Simulation summary

We ran r²SCAN+rVV10 on monoclinic As$_{2}$PoTe$_{2}$ [C2/m, #12] and found that its E$_{f}$ is 0.01 eV atom⁻¹. We ran r²SCAN+U on rhombohedral Ni$_{3}$Cr$_{2}$O$_{8}$ [R$\bar{3}$m, #166] and found that its E$_{f}$ is -1.49 eV atom⁻¹. We ran DFT (r2SCAN) on rhombohedral Ca$_{4}$CoO$_{5}$ [R$\bar{3}$m, #166] and found that its E$_{f}$ is -2.75 eV atom⁻¹. We ran DFT (r2SCAN) on hexagonal ScMgCu [P$\bar{6}$2m, #189] (without spin polarization) and found that its E$_{f}$ is -0.15 eV atom⁻¹. When monoclinic Cs$_{2}$PbSn [C2, #5] is calculated with DFT (r2SCAN), the E$_{f}$ is -0.35 eV atom⁻¹. We ran DFT (r2SCAN) on orthorhombic NbMoF$_{8}$ [Cmmm, #65] and found that its E$_{f}$ is -2.92 eV atom⁻¹. We ran r²SCAN+U on tetragonal Mo$_{2}$BrF$_{5}$ [I4$_{1}$md, #109] and found that its E$_{f}$ is -2.43 eV atom⁻¹. We ran DFT (r2SCAN) on K2NaAlH5 [C2] and found that its E$_{f}$ is -0.29 eV atom⁻¹.